Calculations on CdSnAsSb in R3m (+1.5% uniaxial strain along [0001]) with PBEsol yield a calculated bandgap energy of 0.00 eV.
With r2SCAN, we obtain for NiFe₄Cr in F4̄3m, #216 an electronic DOS in a window of about ±0.2 eV centered on the Fermi energy of 0.769 states/eV per atom, a degree of spin polarisation around E_F of -33.22 % and a largest on-site spin moment of 3.344 Bohr magnetons.
Calculations on AlGa₅N₆ in Cmmm, #65 (under biaxial strain of +1% in the (001) plane) with r2SCAN yield an a of 4.231 Å, a lattice parameter b of 12.71 Å, a length of lattice vector c of 4.149 Å, a theoretical density of 6.844 g/cm^3, a mean NN distance of 2.073 Å and a minimum first-shell distance around Al of 2.067 Å.
With r2SCAN, we obtain for MoZrGe₂Si₂ in C2/m, #12 an electronic DOS in a window of about ±0.2 eV centered on the Fermi energy of 0.303 states/eV per atom, an unscreened plasma energy averaged over polarisation directions of 4.828 eV and an orientationally averaged ρλ figure of merit of 15.90 10⁻¹⁶ Ω m².
With DD-r2SCANH, we obtain for BCl3 in P63/m (at 3 GPa) a calculated bandgap energy of 7.64 eV.
Calculations on SnCaNa₂STe₃ in Cm, #8 with HSE06 (remark: doubtful) yield a reciprocal of the direction-averaged inverse hole effective mass of 0.986 m_e.
Calculations on InMgCsBr₂Cl₄ in C2, #5 with r2SCAN yield a V/N of 34.1 Å³ per atom.
With PBEsol, we obtain for Cd₂C₃ in C2/m, #12 (lattice fixed to that of Mg₂C₃) an electronic DOS in a window of about ±0.2 eV centered on the Fermi energy of 0.120 states/eV per atom.
With r2SCAN, we obtain for SnLiNaF₆ in P312, #149 a theoretical density of 4.025 g/cm^3, a mean NN distance of 2.017 Å, an a of 5.176 Å, a length of lattice vector c of 4.670 Å and a Sn-site bond length averaged over the 6 nearest neighbours of 1.980 Å.
With mTASK, we obtain for Cs2Ag3H5 in C2/m a m_e* of 0.88 m_e.
With PBEsol, we obtain for cadmium metastannate in R3c, #161 a reciprocal of the direction-averaged inverse hole effective mass of 2.068 m_e, a polycrystalline shear modulus in the Voigt-Reuss-Hill approximation of 72.10 GPa, an aggregate Young's modulus Y (VRH) of 188.6 GPa, an elastic stiffness c11 of 297.4 GPa, an elastic stiffness c12 of 144.5 GPa and an elastic stiffness c13 of 109.6 GPa.
Calculations on ScCsTe₂ in P6₃/mmc, #194 with LDA yield a V/N of 33.0 Å³ per atom.
With TM, we obtain for CuW₅ in P4/mmm, #123 (remark: doubtful: it includes the strain energy of another functional's geometry) an enthalpy of formation of 0.21 eV/atom.
With PBEsol, we obtain for Ba3BrCl5 in Amm2 a polycrystalline shear modulus in the Voigt-Reuss-Hill approximation of 11.81 GPa, an aggregate Young's modulus Y (VRH) of 31.43 GPa, a frequency of the highest optical mode at Γ in the computed cell of 208.7 cm-1, a ΔH_mix relative to BaBr₂ (P6̄2m) and BaCl₂ (P6̄2m) of 17.99 meV per atom, a ν_H of 0.331 and a longitudinal wave velocity of the polycrystalline aggregate of 3.319 km s⁻¹.
With r2SCAN, we obtain for PdFeOTe in P4/nmm (at 4.5 GPa) (remark: doubtful: this method may have relaxed the cell to another structure than the given one) a net magnetization of 1.08 Bohr magnetons per atom.
Calculations on Co₄Ca₂B₄ON in Cmmm, #65 (+1.2% axial strain in the [100] direction) with PBEsol+DMFT yield a long-time d-shell moment in the paramagnet (maximum over sites) of 0.188 Bohr magnetons, a largest instantaneous d-shell magnetic moment of 1.407 Bohr magnetons and an effective mass enhancement of 1.454.